According to r²SCAN on HSE06 geometries, a complex of a Ba-on-Hf substitution and a vacancy on the O sublattice in baddeleyite-type hafnia (charge -3, spin 1/2, on the O site with 3 Hf at a mean 2.08 Å, about C1 symmetry, nucleus: Hf with 6 O at 2.15 to 2.41 Å, with the most spin) (remark: hardly checked against measurements for such a metal; the orbital term is left out, and may be large; the isotropic part lacks core polarization) has an isotropic hyperfine coupling constant of ¹⁷⁷Hf of 167 MHz and a dipolar ¹⁷⁷Hf hyperfine coupling constant T (A∥ = a<sub>iso</sub> + 2T) of -8.07 MHz.